| crystal | symmetry | case | functional | result |
|---|---|---|---|---|
| wurtzite GaN | P63mc, No. 186 | Cu incorporated on the Ga sublattice (CuGa), charge -1, spin 1/2, about Cs symmetry, nucleus: N with 3 Ga at 1.90 to 1.92 Å and 1 Cu at 2.04 Å, 2.04 Å from the atom with the most spin, mean of 2 alike | DD-PBE0 on HSE06 geometries | ¹⁴N Fermi contact hyperfine constant 3.94 MHz; b(¹⁴N) in A∥ = a + 2b 2.28 MHz; quadrupolar coupling constant C_Q for nitrogen-14 -1.10 MHz; Voronoi atomic spin population ρ 0.039 electrons |
| β-N4Si3 | - | Hf incorporated on the Si sublattice (HfSi), charge -1, spin 1/2, about Cs symmetry, nucleus: N with 3 Si at 1.72 to 1.76 Å, 3.19 Å from the atom with the most spin | HSE06 | ¹⁴N Fermi contact hyperfine constant 34.1 MHz; b(¹⁴N) in A∥ = a + 2b 1.80 MHz; quadrupolar coupling constant C_Q for nitrogen-14 -2.06 MHz; electric field gradient asymmetry parameter 0.24; Voronoi atomic spin population ρ 0.064 electrons; integrated s spin density inside the atomic PAW sphere 0.010 electrons |